DFT results

When hexagonal Tb$_3$FeAlS$_7$ [P6$_3$, hexagonal] is calculated with DFT-r2SCAN, the specific heat at constant volume at 298 K is 0.346 J/g·K. When triclinic CuCr$_2$O$_6$ [P-1, triclinic] is calculated with r2SCAN+U, the atomic volume is 12.2 Å^3/atom. When hexagonal LiBrO$_4$·3H$_2$O [P6$_3$mc, hexagonal] is calculated with DFT-HSE06, the ion-clamped dielectric constant is 2.39, the refractive index n is 1.55, the double refraction is 0.053, the reflectivity below the band gap is 0.046 and the electronic polarisability is 10.4 Å³ per formula unit. When calcite CaCO3 [R-3c] is calculated with DFT-r2SCAN, the 298 K rms displacement ⟨u_c²⟩^(1/2) of calcium atoms is 0.095 Å, the r.m.s. amplitude of thermal vibration of Ca transverse to the c-axis at T = 298 K is 0.098 Å, the 298 K rms displacement ⟨u_c²⟩^(1/2) of carbon atoms is 0.102 Å, the r.m.s. amplitude of thermal vibration of C transverse to the c-axis at T = 298 K is 0.089 Å, the 298 K rms displacement ⟨u_c²⟩^(1/2) of oxygen atoms is 0.138 Å and the r.m.s. amplitude of thermal vibration of O transverse to the c-axis at T = 298 K is 0.116 Å. When rhombohedral Ba$_6$SrZr(BO$_3$)$_6$ [R-3, rhombohedral] is calculated with DFT-r2SCAN, the computed E$_g$ (direct) is 4.76 eV. When free holes in monoclinic BiGaZrO$_5$ [C2/c, monoclinic] is calculated with r2SCAN + SOC, the Seebeck coefficient α for a doping density of 1e+18/cm³ at 300 K is 517 μV K⁻¹, the Seebeck coefficient α for a doping density of 1e+19/cm³ at 300 K is 321 μV K⁻¹, the Seebeck coefficient α for a doping density of 1e+20/cm³ at 300 K is 145 μV K⁻¹ and the Seebeck coefficient α for a doping density of 1e+21/cm³ at 300 K is 74 μV K⁻¹. We ran r2SCAN+U on fairfieldite (Ca$_2$Mn(PO$_4$)$_2$·2H$_2$O) (temperature: 600 K) and found that its lattice thermal conductivity κ$_L$ is 2.1 W/(m K), its isotopically pure lattice thermal conductivity is 2.1 W/(m K), its κ$_L$ at 100 nm grain size is 2.0 W/(m K), its lattice thermal diffusivity (D$_{lat}$) is 0.65 mm²/s, its volumetric heat capacity at constant volume is 3.23 MJ/(m³ K) and its heat-capacity-weighted phonon–phonon linewidth in per cent of frequency is 7.9. When rhombohedral Ag$_3$PO$_4$ [R3c, rhombohedral] is calculated with DFT-r2SCAN, the highest longitudinal-optic (LO) polar mode frequency is 1030 1/cm. When orthorhombic Ga$_5$As$_3$Se$_3$ [Pmm2, orthorhombic] (temperature: 300 K) is calculated with r2SCAN+rVV10, the lattice thermal conductivity along the a axis is 15 W/(m K), the lattice thermal conductivity κ$_l$ in the b direction is 6.4 W/(m K) and the phonon thermal conductivity parallel to c is 8.6 W/(m K). When monoclinic CdZnTeSe [Cc, monoclinic] is calculated with r2SCAN+rVV10 and r2SCAN, the second-order elastic constant C$_{44}$ is 27.8 GPa, the second-order elastic constant C$_{55}$ is 27.9 GPa, the second-order elastic constant C$_{66}$ is 12.3 GPa, the second-order elastic constant C$_{15}$ is 0.4 GPa, the second-order elastic constant C$_{25}$ is 0.9 GPa and the second-order elastic constant C$_{35}$ is 0.3 GPa. When orthorhombic Zn$_7$P$_{10}$ [Fdd2, orthorhombic] is calculated with DFT-r2SCAN, the highest longitudinal-optic (LO) polar mode frequency is 496 1/cm. We ran DFT-r2SCAN on tetragonal BaLaCuO$_2$(BO$_3$) [P4bm, tetragonal] and found that its magnetic moment per atom is 0.00 Bohr magnetons per atom. When monoclinic MoO(P$_2$O$_7$) [C2/m, monoclinic] is calculated with r2SCAN+rVV10, the nearest-neighbour bond length d(P–O) is 1.46 Å and the nearest-neighbour bond length d(Mo–O) is 1.66 Å. We ran HSE06 + SOC on Na3AlAs2 [Ibam] and found that its Seebeck coefficient S of the undoped material at 900 K is -702 μV K⁻¹. We ran DFT-r2SCAN on hexagonal Na$_3$P (remark: has imaginary modes) and found that its frequency of the most unstable phonon mode is -26 1/cm, its maximum phonon frequency is 275 1/cm and its frequency of the highest longitudinal optical (LO) mode at the Γ point is 275 1/cm. When Ga3O3(PO4) [R3m] is calculated with DFT-r2SCAN, the electron–LO-phonon coupling constant α$_e$ is 1.70, the e⁻ polaron binding energy is 124 meV, the polaron mass for electrons is 0.49 m_e and the ⟨ħω_LO⟩ is 71 meV.